First-principles data

Compound & Space group & Case & Theory & Remark & Result \\
\hline
bare C54-TiSi2(001) & - & C atom (bonded to 2 C and F, and to Si of the surface) of intact adsorbed hexafluorobutadiene, coverage 0.64 per nm² & RPBE ΔSCF on r²SCAN+rVV10 geometries & its lab check passed, but had no case like this; the thin slab distorts; the surface is metastable, as it has a lower form; at best metastable, as a reacted form is lower & binding energy of the C 1s photoemission line (zero at the Fermi level, calibrated using one measured line) 285.95 eV \\
beta-silicon nitride & - & P$_{Si}$–C$_{Si}$ complex, charge -1, C1 symmetry, local vibrational mode: the 5th highest of 5, in a phonon gap & DFT (r2SCAN) & may lie within the host's longitudinal optical band & mode kinetic energy fraction on the defect C 0.19; fraction of the mode's kinetic energy on one N atom 1.51 Å from the defect C atom 0.15; mode KE fraction on one nearby N 0.10; fraction of the mode's kinetic energy on one N atom 1.53 Å from the defect C atom 0.10; mode KE fraction on one nearby Si 0.07; fraction of the mode's kinetic energy on one N atom 1.52 Å from the defect C atom 0.02 \\
gaseous GaMeI2⁺ & - & doublet, cation of: diiodo(methyl)gallium & ωB97X-D3(BJ) & - & R_Ga–C 1.923 Å; Ga–I distance (center to ligand) 2.499 Å; smallest C–Ga–I bond angle 139 deg; largest C–Ga–I bond angle 140 deg; I–Ga–I angle 80 deg \\
first transition state in the aqueous cleavage of the Si-O bond of Si(OH)3-OB(OH)3⁻ (a cluster model of borosilicate glass) by water (helped by H3PO4) & - & 3 further explicit waters, etchant at 1 mol/L, associative path; at this point: Si-O forms and H transfer & B3LYP-D4/C-PCM & - & Si–O distance to the leaving group 1.735 Å; modulus of the imaginary frequency ω$_i$ 147 cm⁻¹; length of the forming Si–O bond 2.232 Å; ∠(forming bond, bond to LG) 176 deg \\
dissociation of Mo(NH$_3$)Cl$_4$* into MoCl$_4$* and NH$_3$* on Mo/N-terminated β-Mo$_2$N(001) & - & - & harmonic transition-state theory on r²SCAN+rVV10//rev-vdW-DF2 & the same calculation in rev-vdW-DF2 missed its lab check on barriers; may include the slab's own magnetism; only an estimate, as no saddle converged & log₁₀ of the forward rate constant k$_f$ (s⁻¹) at 200 °C 2.0; log₁₀ of the forward rate constant k$_f$ (s⁻¹) at 300 °C 4.3; log₁₀ of the forward rate constant k$_f$ (s⁻¹) at 400 °C 5.9 \\
vacuum-separated HfO$_2$ ($\bar{1}$11) slab containing 2 cation layers and constructed from the monoclinic structure (space group P21/c) & - & O → 2 F substitution, 4 per 44 Å² on each side & one-shot HSE06 on r²SCAN+rVV10 orbitals and geometries & this method missed its lab check; it may have no barrier to the lower form; only metastable; the k-mesh can miss a band edge & bulk-referenced ionization potential (average of the two surfaces) 10.83 eV \\
adlayer of chd on Al-terminated RuAl(100) & - & 1.07 nm² cell, chd: 1,3-cyclohexadiene & rev-vdW-DF2 & not checked against measurements; a forced packing, past saturation & mean adsorption energy (per adsorbate, negative for favorable adsorption) at a surface density of 3.7 nm⁻² -0.93 eV \\
polar orthorhombic (Pca21) ZrO2 with Ba on 6.25% of the cation sites and compensating vacancies on 3.12% of the O sites & - & (001) film at -2% biaxial strain, one quasi-random Zr30Ba2O62 cell, single domain, axis 1 the long one and 3 along the polarization as counted from fluorite & DFT (LDA) & not checked against measurements & stiffness coefficient C44 85 GPa; stiffness coefficient C55 87 GPa; stiffness coefficient C66 116 GPa \\
Rh(CH$_2$CHCH$_2$)(CO)$_2$ adsorbed on the Rh(111) surface & - & - & detailed balance with unit sticking on r²SCAN+rVV10//rev-vdW-DF2 & the same calculation in rev-vdW-DF2 missed its lab check on binding energies; the slab's lower magnetic state isn't used & log₁₀ of the desorption rate coefficient in s⁻¹ at 200 °C -21.2; log₁₀ of the desorption rate coefficient in s⁻¹ at 300 °C -14.3; log₁₀ of the desorption rate coefficient in s⁻¹ at 400 °C -9.5 \\
Al & Fm-3m & Nb on Al's site next to a vacancy of Al, in the lowest form on its migration path & DFT-PBEsol & this method missed its lab check & relaxation volume ΔV$_{rel}$ -5.8 Å³ \\
a-GaZnO (Ga:Zn = 1:5) & - & O atom (bonded to 4 Zn; 3.17 Å from the defect) at interstitial H (charge -1; as H on metal; nearest metals Zn at 1.6 Å, Zn at 2.7 Å, Zn at 2.8 Å, Zn at 3.0 Å and Zn at 3.2 Å) & HSE06 on r²SCAN geometries & such values missed their lab check; a learned potential made the glass; usually not the lowest form at this charge; includes a lasting rearrangement of the glass & electric quadrupole coupling constant C_Q of the O-17 nucleus -1.49 MHz \\
amorphous InGaZnO_x (In/Ga/Zn molar ratio 2/1/2) & - & O atom (bonded to 3 In and 1 Zn; 3.10 Å from the defect) at an O vacancy holding one H (charge +1; as H on metal; the missing O was bonded to 3 In; nearest metals In at 2.1 Å, In at 2.1 Å, In at 2.6 Å, In at 3.3 Å and Zn at 3.5 Å) & LAK on r²SCAN geometries & such values missed their lab check; a learned potential made the glass & electric quadrupole coupling constant C_Q of the O-17 nucleus 1.80 MHz \\
reaction Ir(EtCp)(cod)* + O* → Ir(cyclo[C(CHCH3)CHCHCHCH])(cod)* + OH* on Ir(111) & - & cod: 1,5-cyclooctadiene & optB88-vdW//rev-vdW-DF2 & this method puts whole depositions too far uphill & reaction energy for separately adsorbed reactants and products -2.45 eV \\
propene adsorbed on hydroxylated α-Al2O3(0001), with 15.3 bridging OH per nm² & - & associative (non-dissociative) adsorption at 0.73 nm⁻² & RPBE-D3//r²SCAN+rVV10 & not checked against measurements & ΔE$_{ads}$ (negative means binding) -0.43 eV \\
gaseous ZrMe2 & - & name: dimethylzirconium & ωB97X-D3(BJ) & a ground state's spin is unsure & Zr Hirshfeld charge 0.47 e; charge per CH3 ligand (Hirshfeld) -0.23 e; Hirshfeld N$_α$ − N$_β$ for the Zr atom 1.91; Hirshfeld spin on each CH₃ ligand 0.05 \\
low quartz (silica) & - & Sn$_{Si}$–F$_{O}$ complex, charge 0, spin 1/2, about C1 symmetry, nucleus: O with 1 Si at 1.61 Å and 1 Sn at 1.96 Å, 1.96 Å from the atom with the most spin & hybrid DFT (HSE06) & - & ¹⁷O A-tensor eigenvalue of smallest magnitude -30.4 MHz; principal component of A(¹⁷O) with the second-largest magnitude -30.7 MHz; ¹⁷O principal hyperfine coupling constant (largest in magnitude) -89.7 MHz; core correction A$_{1c}$ to the ¹⁷O Fermi-contact hyperfine coupling 15.6 MHz \\
HI adsorbed on Al/Ni-terminated NiAl(110) precovered with 10.7 O per nm² & - & 0.94 nm² cell & rev-vdW-DF2 & the surface itself rearranges; an adsorbed state may be short-lived & I–H bond length in the adsorbate 1.64 Å \\
gas-phase dissociative electron attachment e⁻ + Ti(OMe) → Ti + OCH3⁻ & - & - & r²SCAN-D4//ωB97X-D3(BJ) & not checked against measurements; a ground state's spin is unsure & 0 K thermochemical threshold energy 3.14 eV \\
gas-phase reaction Ru2Cl8 → 2 RuCl4 & - & - & PBE0-D3(BJ) & not checked against measurements; a ground state's spin is unsure & reaction enthalpy for dissociation at 298 K 99.6 kJ mol⁻¹; ΔS$_{rxn}$ (298 K, 1 bar) 173 J/(mol K) \\
a single Ru adatom on Ta(110) with Si in a quarter of its top layer & - & - & RPBE & not checked against measurements; a lower route may have been missed; the added element's arrangement is assumed & lowest hopping diffusion barrier 1.254 eV \\
C & Fd-3m & in compression along [111], other stresses relaxed & DFT (r2SCAN) & on a coarse k-mesh that may miss the band edges & band gap at the r2SCAN maximum stress 0.42 eV \\
16-formula-unit anatase TiO$_2$ cell containing 1 Y_Ti and 1 Cl_O & - & most stable of the arrangements considered, mechanically free, symmetry Pm & DFT-PBEsol & not checked against measurements & calculated E$_{gap}$ 2.20 eV \\
amorphous InGaZnO$_4$ with a low mass density of 5.53 g cm⁻³ & - & O atom (bonded to 2 Ga and 1 Zn; 2.95 Å from the defect) at an O vacancy (charge +2; the missing O was bonded to 1 In, 2 Ga and 1 Zn; nearest metals Ga at 2.1 Å, Ga at 2.2 Å, In at 2.5 Å, Zn at 2.8 Å and Ga at 3.7 Å) & DFT (r2SCAN) & such values missed their lab check; a learned potential made the glass & electric quadrupole coupling constant C_Q of the O-17 nucleus -6.24 MHz; η$_Q$ 0.81 \\
intermediate in the aqueous cleavage of the Si-O bond of Si(CH3)-O at a corner of the cage Si4O6, whose other corners bear H (a cluster model of a low-k organosilicate) by HF & - & 3 further explicit waters, etchant at 1 mol/L, associative path; at this point: adduct & ωB97M-V/SMD//B3LYP-D4 & - & Wiberg bond index (WBI) for the Si-O bond to the departing group 0.63; charge of the central Si in Knizia's intrinsic atomic orbital scheme 1.78 e; q$_{IAO}$(leaving O) -0.99 e; Wiberg bond order of the new Si–F bond 0.41 \\
silicon-I & - & Se$_{Si}$ center, charge +1, spin 1/2, about Td symmetry, nucleus: Se with 4 Si at 2.51 to 2.54 Å, part of the defect, 2.51 Å from the atom with the most spin & hybrid DFT (HSE06) & the isotropic part lacks core polarization; in a test radical the isotropic part was over 25% off the all-electron value & smallest-magnitude principal value of the ⁷⁷Se hyperfine tensor 1806 MHz; principal ⁷⁷Se hyperfine coupling constant (second largest in magnitude) 1806 MHz; largest-magnitude principal value of the ⁷⁷Se hyperfine tensor 1806 MHz \\
ordered Ge$_{0.25}$Si$_{0.75}$ & P$\bar{4}$m2 & Al$_{Si}$ center, ordered alloy, 2g site coordinated by 2 Si and 2 Ge (mean distance 2.38 Å), growth conditions minimizing the formation energy, μ_Al = 0 eV and μ_Si = 0 eV referenced to the elemental phases & r²SCAN with HSE06 band edges & not checked against measurements & formation energy at the VBM for charge state -1 1.02 eV; formation energy ΔE$_f$ with the Fermi level at the center of the bandgap 0.55 eV \\
cuprous oxide (Cu$_2$O) & Pn$\bar{3}$m & H$_{i}$–H$_{i}$ complex, most stable geometry for each charge state & hybrid DFT (HSE06) & the supercell may bias an open shell's anisotropy; not checked against measurements & ΔE^f (q = +1, E$_F$ = E$_v$, hydrostatic, ΔV/V$_0$ = -1.5%) 172 meV; ΔE^f (q = +1, E$_F$ = E$_v$, hydrostatic, ΔV/V$_0$ = +1.5%) -182 meV; change in defect formation energy at -2% biaxial strain in the (001) plane, most favorable orientation, charge state +1, Fermi level at the VBM 70 meV; change in defect formation energy at +2% biaxial strain in the (001) plane, most favorable orientation, charge state +1, Fermi level at the VBM 2 meV; change in defect formation energy at -1% strain under uniaxial stress along [110] for charge state +1, most favorable orientation, Fermi level at the VBM 14 meV; change in defect formation energy at +1% strain under uniaxial stress along [110] for charge state +1, most favorable orientation, Fermi level at the VBM -10 meV \\
amorphous In-Ga-Zn oxide (In:Ga:Zn = 4:1:1) & - & In atom (bonded to 6 O; 3.27 Å from the defect) at interstitial H (charge +1; as a hydroxyl; nearest metals Ga at 2.5 Å, In at 2.5 Å, In at 2.5 Å, Zn at 2.7 Å and In at 3.3 Å) & HSE06 on r²SCAN geometries & such values missed their lab check, which had only other elements; a learned potential made the glass & ¹¹⁵In quadrupolar coupling constant C_Q -146 MHz \\
MoF$_6$ adsorbed on the Mo(110) surface & - & - & rev-vdW-DF2 & this method missed its lab check; an adsorbed state has a lower form, perhaps behind a barrier & binding energy to the surface (negative if bound) -2.59 eV; reaction energy of formation from solid molybdenum, gaseous HF and gaseous H$_2$ -4.03 eV \\
C on the N site at the 180° domain boundary on the (10$\bar{1}$0) plane in wurtzite AlN & - & IDB* (zigzag) domain wall, total defect charge q = -1, one per 185 Å² of wall area, no bowing or kinks during wall motion & r²SCAN on r²SCAN+rVV10 geometries & not checked against measurements & DW migration barrier, defect-free, same wall area 6.017 eV \\
interstitial H near the a-Al$_2$O$_3$/a-InGaZnO$_4$ interface & - & z = 0.1 Å into a-Al$_2$O$_3$ (z = 0 at interface 2), nearest bonded atoms 1 O at q = +1 and 1 Ga at q = -1 & hybrid DFT (HSE06) & one site in one model; the H stays a proton, with its electrons on the stack's own atoms & net spin moment of the cell at charge 0 1 μB; shortest bond length of the H atom, to O, charge state 0 0.988 Å; q$_{IAO}$(H), charge state 0 0.31 e; largest Hirshfeld atomic magnetic moment, on Ga, in charge state 0 0.37 μB \\
bare GaAs(110) & - & N atom (in C6H18HfN3; bonded to 2 C and Hf; one of 2 alike) of the adsorbed product of the step Hf(NMe2)4 → Hf(NMe2)3* + NMe2*, coverage 0.74 per nm² & HSE06 ΔSCF on r²SCAN+rVV10 geometries & its lab check passed, but had no case like this; the product may have lower forms & N 1s BE (vs. E$_{vac}$ of the adsorbate-free surface, one-point calibration to experiment) 403.20 eV \\